Simulation summary

[PET-MAD-S 1.6 (machine-learned potential)] monoclinic Ge3 N8 Si3 in No. 6, +0.8% (010) biaxial strain: E_strained − E_unstrained = 2.156 meV per atom, avg. in-plane stress (+ = tension) = 3.797 GPa
[BLYP+D3] trigonal Al1 Ga3 N4 in No. 156, +0.5% (10-10) biaxial strain (remark: doubtful: it includes the strain energy of another functional's geometry): E_strained − E_unstrained = -2.935 meV per atom
[GFN1-xTB (tight binding)] TiMo3S8 in P-6m2, -3% biaxial strain in the (0001) plane (remark: doubtful: it relaxed to a cell whose proportions differ from the given one's by over 8%): E_strained − E_unstrained = 19.52 meV per atom, avg. in-plane stress (+ = tension) = -6.252 GPa
[PET-OMAD-S+D3(BJ) (machine-learned potential)] monoclinic ZnWO4, shear strain of +3% between the [100] and [010] directions: E_strained − E_unstrained = 1.019 meV per atom, shear stress = 1.036 GPa
[Stillinger-Weber (force field)] trigonal Cd2 S1 Se1 in No. 156, +1.5% (0001) biaxial strain: E_strained − E_unstrained = 4.479 meV per atom, avg. in-plane stress (+ = tension) = 1.792 GPa
[DFT-PBE] cubic Bi1 Pt1 Y1 in No. 216, ε_[111] = +1%, uniaxial: E_strained − E_unstrained = 0.738 meV per atom, stress along the uniaxial loading direction (positive for tension) = 0.997 GPa
[DFT-PBEsol] tetragonal As4 Mg2 Si1 Sn1 in No. 82, -3% (110) biaxial strain: E_strained − E_unstrained = 12.94 meV per atom, avg. in-plane stress (+ = tension) = -2.595 GPa
[DFT-PBEsol] cubic Cs3AlF6, ε_[111] = -1%, uniaxial: E_strained − E_unstrained = 0.125 meV per atom, stress along the uniaxial loading direction (positive for tension) = -0.146 GPa
[MEAM (force field)] trigonal Co4 Cu3 in No. 156, shear strain of +4.5% between the [1-100] and [11-20] directions: E_strained − E_unstrained = 5.579 meV per atom, shear stress = 3.478 GPa
[DFT-PBE] tetragonal Ba1 Hf2 O6 Sr1 in No. 123, ε_[110] = -1%, uniaxial: E_strained − E_unstrained = 1.123 meV per atom, stress along the uniaxial loading direction (positive for tension) = -2.378 GPa
[DFT-PBE] NaBiS2 in R-3m, +0.75% biaxial strain in the (0001) plane: E_strained − E_unstrained = 0.737 meV per atom, avg. in-plane stress (+ = tension) = 0.679 GPa
[PET-OMat-S+D3(BJ) (machine-learned potential)] Sn5MgO6 in P4mm, +0.8% biaxial strain in the (001) plane: E_strained − E_unstrained = 1.083 meV per atom, avg. in-plane stress (+ = tension) = 1.260 GPa
[DFT-PBE] orthorhombic C4 Nb1 Ta3 in No. 47, uniaxially strained by +1.5% along [001], zero transverse strain: E_strained − E_unstrained = 4.010 meV per atom, stress along the uniaxial loading direction (positive for tension) = 8.552 GPa
[PET-OMat-S (machine-learned potential)] trigonal Cd1 O6 Zn5 in No. 156, -1% (0001) biaxial strain: E_strained − E_unstrained = 1.597 meV per atom, avg. in-plane stress (+ = tension) = -1.947 GPa
[DFT-PBEsol] monoclinic Al1 Ga1 Sb2 in No. 6, uniaxially strained by +1.6% along [010], zero transverse strain: E_strained − E_unstrained = 2.104 meV per atom, stress along the uniaxial loading direction (positive for tension) = 1.506 GPa
[DFT-PBEsol] monoclinic Ge3 Se5 Sn2 in No. 12, -2% (001) biaxial strain: E_strained − E_unstrained = 7.624 meV per atom, avg. in-plane stress (+ = tension) = -2.480 GPa
[DFT-PBEsol] tetragonal Ag1 F1 S1 Sr1 in No. 129, uniaxially strained by -3.6% along [001], zero transverse strain: E_strained − E_unstrained = 7.068 meV per atom, stress along the uniaxial loading direction (positive for tension) = -3.257 GPa
[PET-OMat-S (machine-learned potential)] MgTiGeO5 in Amm2, +3% biaxial strain in the (100) plane: E_strained − E_unstrained = 19.57 meV per atom, avg. in-plane stress (+ = tension) = 8.755 GPa
[DFT-PBEsol] cubic C1 In1 Y3 in No. 221, +2.4% (110) biaxial strain: E_strained − E_unstrained = 14.55 meV per atom, avg. in-plane stress (+ = tension) = 4.252 GPa
[PET-OMAD-S+D3(BJ) (machine-learned potential)] GaAl6N7 in R3m, -3% biaxial strain in the (0001) plane: E_strained − E_unstrained = 29.41 meV per atom, avg. in-plane stress (+ = tension) = -15.68 GPa
[r2SCAN+rVV10] monoclinic Pt1 S4 Sn1 in No. 10, -2% (100) biaxial strain (remark: doubtful: it includes the strain energy of another functional's geometry): E_strained − E_unstrained = 5.572 meV per atom
[DFT-PBE] Hf3GeO8 in P-43m, +2% biaxial strain in the (111) plane, other dimensions held: E_strained − E_unstrained = 12.45 meV per atom, avg. in-plane stress (+ = tension) = 9.145 GPa
[CHGNet 0.3.0 (machine-learned potential)] hexagonal N1 Ti1 in No. 194, ε_[11-20] = +1%, uniaxial: E_strained − E_unstrained = 0.596 meV per atom, stress along the uniaxial loading direction (positive for tension) = 1.886 GPa
[DFT (LDA)] trigonal Hf2 S1 Se3 in No. 156, -1% (0001) biaxial strain: E_strained − E_unstrained = 2.132 meV per atom, avg. in-plane stress (+ = tension) = -1.264 GPa